First-principles data

formula, space group, system, theory, density of states within about 0.4 eV of the Fermi level [states/eV per atom]
rhombohedral Ni₃Mg₂Si, R3̄m, "neutral N in an interstitial position, 24-atom cell", vdW-DF3-opt2, 0.454
monoclinic InZr₄Sc, C2/m, -, r2SCAN meta-GGA, 1.054
monoclinic Al₇Ti, C2/m, -, DFT (PBEsol), 0.502
V4MoRh5, P4/mmm, "Nb substituting for V (site 2 of 2), 25% Nb", r2SCAN+SOC, 0.929